Computed values

C$_{4}$H$_{14}$CdCl$_{2}$N$_{2}$O$_{5}$S (P2$_{1}$); r2SCAN+rVV10; m$_{e}$* along b: 0.67 m_0; m$_{e}$* (11° from [101]): 0.84 m_0; m$_{e}$* (12° from [10$\bar{1}$]): 1.1 m_0
LaRh$_{2}$Zr (P4/mmm); r²SCAN; wavelength of the dip in R(λ): 440 nm; reflectivity at the bottom of the spectral dip: 40 %
YRuRhSn (F-43m); r²SCAN; mean atoms-in-molecules (AIM) charge on Y: 1.59 e; mean atoms-in-molecules (AIM) charge on Ru: -0.88 e; mean atoms-in-molecules (AIM) charge on Rh: -0.97 e; mean atoms-in-molecules (AIM) charge on Sn: 0.26 e
Cl$_{6}$LaPbRb (P$\bar{3}$1c); r2SCAN+rVV10; unsigned quadrupole coupling constant (QCC) of Cl: 7.34 MHz; maximum chlorine nuclear quadrupole resonance (NQR) frequency: 4.21 MHz